First-principles data

## Ru at an Al site of the [001] Σ5 (310) symmetric tilt grain boundary in θ-CuAl2, X_Al substitutional at the GB, distance to GB plane 1.5 Å, one X atom per 0.91 nm²
r²SCAN results
remark: not checked against measurements
segregation energy relative to a substitutional site in bulk CuAl2 (negative = favorable segregation): -0.33 eV